Calculated properties

When an O atom (neighbours Ga at 1.85 Å (which has 5 O), Ga at 1.89 Å (5 O), Zn at 1.92 Å (5 O); 3.03 Å from the defect) at an O vacancy holding two H (charge 0; as two H on metals; the missing O was bonded to 1 Ga and 2 Zn; nearest metals Zn at 1.5 Å, Zn at 2.7 Å, Zn at 2.8 Å, Zn at 3.5 Å and Ga at 3.5 Å) in amorphous form of InGaZnO4 is calculated with HSE06 on r2SCAN geometries (remark: such values missed their lab check; a learned potential made the glass; the structure isn't a minimum in HSE06; includes a lasting rearrangement of the glass), the ¹⁷O C_Q is 5.36 MHz and the quadrupole asymmetry parameter η is 0.28.